Within r2SCAN, La on Al's site next to Y on Al's site in alpha-Al2O3 [R-3c] (in its lowest form at each charge) (remark: not checked against measurements) is found to have an algebraically smallest eigenvalue of Pij, the elastic dipole tensor, in the 0 charge state (positive if the crystal expands) of 29.5 eV, a middle principal value of the elastic dipole tensor Pij at q = 0 (positive = expands the crystal) of 57.8 eV and a P1 in the 0 charge state (elastic dipole principal values ordered P1 ≥ P2 ≥ P3, positive for dilatation of the crystal) of 60.9 eV.